First-principles data

We ran LAK ΔSCF on r²SCAN geometries on a Zn atom (neighbours O at 1.85, 1.94, 2.02 and 2.04 Å; nearest metal Zn at 2.84 Å; 2.36 Å from the defect) at an O vacancy (charge +2; the missing O was bonded to 1 In, 1 Ga and 2 Zn; nearest metals Ga at 2.1 Å, Zn at 2.4 Å, In at 2.6 Å, Zn at 2.8 Å and In at 3.1 Å) in amorphous mixed oxide of indium, gallium and zinc in the atomic proportions 2:1:2 (remark: not checked against measurements; a learned potential made the glass; includes a lasting rearrangement of the glass; without the cell's charged background, about 0.2 eV higher per unit of positive charge) and found that its core-level Zn 2p binding-energy shift (relative to its element's mean in the defect-free film) is 0.23 eV. When the Ni-decorated Σ3(111)/[1-10] coherent twin GB in fcc-Cu (substituting for Cu, 3.01 solute atoms per nm²) is calculated with LAK + Landauer transport (remark: the same calculation in r2SCAN missed its lab check on pure metals' clean boundaries; the solute hardly binds there; the solute's site lies off the boundary plane; may not be converged), the specific resistance added to the clean boundary's is 0.0701 fΩ m², the specific resistance is 0.0958 fΩ m², the mean electron reflection probability is 9.65 % and the Landauer conductance per area is 1.008 ×10¹⁵ S/m². We ran TASK on nitrogen substituting for oxygen near the interface of amorphous Al2O3 on amorphous In3GaZn2O8 (0.1 Å into the amorphous In3GaZn2O8 from interface 1, at a site bonded to 1 Al + 1 Ga + 1 In) (remark: one site in one model; a metastable level in HSE06; includes a wider rearrangement of the stack; not converged with the cell's size; an unsure charge correction; its depth differs with its charge; the same calculation in HSE06 missed its lab check) and found that its transition level above valence band of amorphous In3GaZn2O8 (+4/-1) is 1.06 eV. When the reaction CCl4(g) → CCl3* + Cl* (dissociative adsorption; CCl3 goes to the As atom and Cl to the Ga atom) at two bonded surface atoms (bare Ga and bare As) on clean GaAs(111)A-2×2 (1.66 nm² cell) is calculated with rev-vdW-DF2//r²SCAN+rVV10 (remark: r2SCAN+rVV10 missed its lab check on barriers), the activation barrier (from the adsorbed state) is 0.34 eV, the transition-state energy (relative to the separated reactants) is -0.01 eV, the reverse barrier is 0.64 eV and the overall barrier (largest rise from any state to a later one) is 0.34 eV. When W on Hf's site next to interstitial H in monoclinic HfO2 in P21/c (net spin 2 μB at charge +1 and 1 μB at charge 0, in a metastable form at charge +1) is calculated with HSE06 hybrid DFT (remark: a lower electronic state was found; one vibration describes it poorly; such values missed their lab check), the Huang Rhys factor (charge +1, from the geometry of charge 0) is 30, the effective phonon energy (charge +1, along the +1/0 configuration coordinate) is 100 meV, the Huang Rhys factor (charge 0, from the geometry of charge +1) is 27 and the effective phonon energy (charge 0, along the +1/0 configuration coordinate) is 87 meV. We ran r²SCAN+rVV10//rev-vdW-DF2 on the reaction SiCl2F2* → SiCl2F* + F* on Co/Si-terminated CoSi2(110) (remark: the same calculation in rev-vdW-DF2 missed its lab check; DFT didn't follow the whole path) and found that its activation barrier from the adsorbed reactant is 0.87 eV and its energy of the transition state relative to the gas-phase reactant is 0.45 eV. We ran r²SCAN+rVV10 on polar orthorhombic (Pca2_1) ZrO2, Ca on 3.12% of cation sites, compensating O vacancies on 1.56% of O sites, uncompensated O vacancies on 3.12% of O sites (stress-free, one quasi-random Zr31CaO61 cell, uniform polarization reversal through the tetragonal structure) and found that its mean travel of the anions relative to the cations is 0.529 Å and its effective charge of an anion over its travel is -1.98 e. We ran PBEsol (partly with r²SCAN force constants) + T-matrix and Boltzmann transport on P on O's site in ZnInGaO4 in R3m (ordered model, (3 Ga + 1 Zn)-coordinated O site, charge -1, no free-carrier scattering, 1e20 defects/cm³) (remark: the same calculation in r2SCAN missed its lab check on dopants that give free carriers; the real, disordered material conducts heat much less well) and found that its mean phonon-defect scattering rate from the mass change alone (1.5 THz) is 0.026 ns⁻¹.